First-principles data

compound	space group	method	result
trigonal PtBiRaO$_6$	P312	DFT-r2SCAN	average Bader volume of Ra 30.6 Å^3; average Bader volume of Bi 13.7 Å^3; average Bader volume of Pt 11.9 Å^3; average Bader volume of O 16.0 Å^3
monoclinic C$_{13}$H$_{18}$N$_2$O$_4$	Cc	r2SCAN+rVV10	average Bader volume of C 10.2 Å^3; average Bader volume of H 4.8 Å^3; average Bader volume of O 18.3 Å^3; average Bader volume of N 14.9 Å^3
ferrielectric InCuP$_2$S$_6$	-	r2SCAN+rVV10	average Bader volume of Cu 15.3 Å^3; average Bader volume of In 15.6 Å^3; average Bader volume of P 11.1 Å^3; average Bader volume of S 26.3 Å^3
tetragonal Co$_2$La$_3$Si$_2$N$_3$	I4/mmm	DFT-r2SCAN	average Bader volume of La 19.8 Å^3; average Bader volume of Co 14.1 Å^3; average Bader volume of Si 10.8 Å^3; average Bader volume of N 16.3 Å^3
tetragonal ordered Zr$_{0.5}$Ti$_{0.5}$Zn	P4/mmm	DFT-r2SCAN	average Bader volume of Zr 16.8 Å^3; average Bader volume of Ti 12.2 Å^3; average Bader volume of Zn 19.0 Å^3
monoclinic Nb$_3$BiO$_9$	P2$_1$/m	DFT-r2SCAN	average Bader volume of Bi 16.8 Å^3; average Bader volume of Nb 9.1 Å^3; average Bader volume of O 13.7 Å^3
PdRhTiSe4	Cm	DFT-r2SCAN	average Bader volume of Pd 17.1 Å^3; average Bader volume of Rh 15.4 Å^3; average Bader volume of Ti 9.7 Å^3; average Bader volume of Se 23.3 Å^3
tetragonal Ir$_4$MgLa$_2$Sb$_3$	P$\bar{4}$m2	DFT-r2SCAN	average Bader volume of La 21.5 Å^3; average Bader volume of Mg 5.8 Å^3; average Bader volume of Ir 25.2 Å^3; average Bader volume of Sb 20.9 Å^3
trigonal In$_2$NaRbI$_8$	P$\bar{3}$	r2SCAN+rVV10	average Bader volume of Rb 36.1 Å^3; average Bader volume of Na 9.8 Å^3; average Bader volume of In 21.7 Å^3; average Bader volume of I 53.3 Å^3
tetragonal FeMg$_2$Sc$_2$	I4/mmm	DFT-r2SCAN	average Bader volume of Sc 14.0 Å^3; average Bader volume of Mg 24.2 Å^3; average Bader volume of Fe 26.8 Å^3
monoclinic Rh$_3$ZrSi$_2$	C2/m	DFT-r2SCAN	average Bader volume of Zr 14.0 Å^3; average Bader volume of Rh 17.9 Å^3; average Bader volume of Si 11.4 Å^3
tetragonal ZnCu$_2$O$_4$	I4$_1$/a	DFT-r2SCAN	average Bader volume of Cu 8.4 Å^3; average Bader volume of Zn 8.9 Å^3; average Bader volume of O 10.5 Å^3